crystal & symmetry & case & theory & remark & result \\
\hline
a-In-Ga-O (cation ratio In:Ga = 3:1) & - & O atom (bonded to 3 In and 1 Ga; 3.99 Å from the defect) at an O vacancy holding one H (charge +1; as H on metal; the missing O was bonded to 3 In and 1 Ga; nearest metals Ga at 2.0 Å, In at 2.1 Å, In at 2.2 Å, In at 2.4 Å and In at 3.6 Å) & HSE06 on r²SCAN geometries & such values missed their lab check; a learned potential made the glass & ¹⁷O quadrupolar coupling constant C_Q 2.26 MHz \\
bare RuAl(110) & - & ordered monolayer of the thiol C11H24OS (R-SH → RS* + ½ H2, R = 11-hydroxyundecyl), 3.99 molecules per nm², 1 per cell & BEEF-vdW on rev-vdW-DF2 geometries & not checked against measurements; r2SCAN+rVV10's magnetism here may be an artefact & monolayer formation energy per molecule from the uncoated substrate and the vapor (negative values favorable) -2.57 eV; work function of the bare surface 4.91 eV \\
a 6-atom Co cluster on bare AlN(10-10) & - & unreacted with the surface & HSE06+D3(BJ)//r²SCAN+rVV10 & the same calculation in r2SCAN+rVV10 missed its lab check; a larger cell may hold a lower, longer shape; the flat form isn't level & heaped or upright minus flat-lying energy difference -0.05 eV \\
amorphous Ga-Zn oxide (Ga:Zn = 5:1) & - & O atom (bonded to 1 Ga and 2 Zn at 1.82 to 1.94 Å), defect-free, quenched sample 7 & r²SCAN with semicore states & such values missed their lab check; a learned potential made the glass & ¹⁷O quadrupolar coupling constant C_Q 4.75 MHz \\
reaction Co(EtCp)2* + H* → Co(EtCp)* + EtCpH* on Co/Si-terminated CoSi2(110) & - & EtCpH: 1-ethylcyclopentadiene & harmonic transition-state theory on RPBE//rev-vdW-DF2 & DFT didn't follow the whole path & log10 of the forward rate constant in site⁻¹ s⁻¹ at 200 °C and unit coverages -8.1; log10 of the forward rate constant in site⁻¹ s⁻¹ at 300 °C and unit coverages -4.4; log10 of the forward rate constant in site⁻¹ s⁻¹ at 400 °C and unit coverages -1.9; log10 of the reverse rate constant in s⁻¹ at 300 °C, per site at unit coverages -9.6 \\
Ni₃Si & Pm-3m & Zn diffusion via vacancies, Ni-site substitutional–vacancy pair, vacancy also on the Ni site & optB86b-vdW on r²SCAN geometries & not checked against measurements; an upper bound; activation energies built on it missed their lab check & migration energy for three-dimensional diffusion 0.98 eV; highest saddle-point energy for solute jumps, relative to the most stable solute–vacancy pair 0.57 eV \\
monoclinic HfO2 & P21/c & Sr on Hf's site next to Ta on Hf's site, charge 0, spin 1/2, about C1 symmetry, nucleus: Sr with 7 O at 2.32 to 2.47 Å, part of the defect, 2.37 Å from the atom with the most spin & DD-PBE0 on HSE06 geometries & the isotropic part lacks core polarization & isotropic HFC of ⁸⁷Sr -16.6 MHz; axial hyperfine constant b(⁸⁷Sr) (with A∥ = a + 2b) -5.44 MHz \\
bare bixbyite-type Y₂O₃(111) & - & ligand transfer O* + COF2 → O-COF* + F*, which hands F to a top Y atom (originally bonded to 5 O), 1.94 nm² surface cell & RPBE//r²SCAN+rVV10 & not checked against measurements & adsorption energy E_ads prior to reaction, with negative values for exothermic adsorption -1.16 eV; reaction energy ΔE_r from the isolated reactants to the product -1.88 eV \\
a-In-Zn-O (cation ratio In:Zn = 1:2) & - & Zn atom (bonded to 4 O; 3.71 Å from the defect) at interstitial H (charge +1; as a hydroxyl; nearest metals Zn at 2.4 Å, Zn at 2.4 Å, Zn at 2.5 Å, Zn at 2.6 Å and In at 2.8 Å) & HSE06 on r²SCAN geometries & such values missed their lab check; a learned potential made the glass & ⁶⁷Zn C_Q -17.6 MHz \\
shorted thin-film capacitor of wurtzite-structured Al₀.₆₇Sc₀.₃₃N(0001) with Ti-terminated TiN(111) as top and bottom electrodes & - & 8 cation planes thick, ordered alloy with zigzag chains of the rarer cation, rock-salt TiN strained to fit the film, abrupt single-domain model, with 1/3 H added for each outermost cation at its top interface, at the bottom electrode & TASK on r²SCAN+rVV10 geometries & the same calculation in r2SCAN+rVV10 missed its lab check; the electrode is strained by up to 5.6%; includes any change in the interface's bonding & change in electron Schottky barrier height on polarization reversal (P away from minus toward the electrode) -1.18 eV \\
HfZrO4 & Pc & Al on Zr's site next to W on Hf's site, polar orthorhombic phase, Hf and Zr in alternate (001) planes, charge -3, spin 1, about C1 symmetry, nucleus: Hf with 7 O at 2.07 to 2.22 Å, 3.31 Å from the atom with the most spin & DFT-HSE06 & hardly checked against measurements for such a metal; the isotropic part lacks core polarization & ¹⁷⁷Hf A-tensor eigenvalue of smallest magnitude 4.23 MHz; hafnium-177 hyperfine interaction tensor eigenvalue with the middle absolute value 4.89 MHz; largest-magnitude principal value of the ¹⁷⁷Hf hyperfine tensor 5.83 MHz \\
antipolar o-HfO₂ (Pbca) with 3.12% of cation sites occupied by Y and 3.12% by P & - & relaxed lattice parameters and positions (zero stress), one Hf₃₀YPO₆₄ SQS, no configurational averaging & r²SCAN+rVV10 & - & mean atomic charge of Y from Bader analysis 2.25 e; mean atomic charge of Hf from Bader analysis 2.73 e; mean atomic charge of P from Bader analysis 3.82 e; mean atomic charge of O from Bader analysis -1.37 e \\
an As vacancy near the interface of HfO2 on Ga-terminated GaAs(001) & - & 4.7 Å into the GaAs from interface 1, the upper cation-terminated (001) face of GaAs against HfO2, at a site bonded to 4 Ga & DFT-HSE06 & one site in one model; a metastable level; the defect moves or rebonds away from this site; not converged with the cell's size; this method missed its lab check & ε(-1/-2) − E_VBM, GaAs 1.25 eV; conduction band minimum of GaAs minus the (-1/-2) charge transition level -0.01 eV; E(-1/-2) − E_V, with E_V of amorphous HfO₂ 3.41 eV; E_c − E(-1/-2), amorphous HfO₂ 2.14 eV; ε(-2/-3) − E_VBM, GaAs 0.83 eV; conduction band minimum of GaAs minus the (-2/-3) charge transition level 0.42 eV \\
reaction Mo(PhEt)2* → Mo(PhEt)* + PhEt* on Mo(110) precovered with 4.6 NH per nm² & - & 1.75 nm² cell, PhEt: ethylbenzene & r²SCAN+rVV10//rev-vdW-DF2 & the same calculation in rev-vdW-DF2 missed its lab check on clean surfaces' barriers; the path may rise further; any barrier to entering the layer is left out; only an estimate, as no saddle converged & apparent activation barrier, referenced to the gas-phase reactant -0.45 eV \\
α-cristobalite SiO2(101) with 4.9 single silanols per nm² & - & band of the bend of OH bonded to Si (mixed with the bend of CH bonded to two C and Hf; one mode per cell) at the reacting site after the step O-Hf(C5H5)2Cl* + H2O → O-Hf(C5H5)2(OH)* + HCl (earlier: HfCp2Cl2 binds at O-H and loses Cl as HCl), 1.6 nm² cell & r²SCAN+rVV10 & not checked against measurements; the product may have lower forms & infrared intensity I_⊥ (per cell, field perpendicular to the surface plane) 43 km/mol \\
B diffusion along the coincidence interface of Ir(111) with Si-terminated 3C-SiC(111) & - & matched at 4:3 surface cells, rotated by 30°, SiC strained by 1.9% and 1.9% & DFT-r2SCAN & this method missed its lab check; an idealized interface & energy of substitutional B above the most favourable B configuration there 1.15 eV; energy of interstitial B above the most favourable B configuration there 0.00 eV \\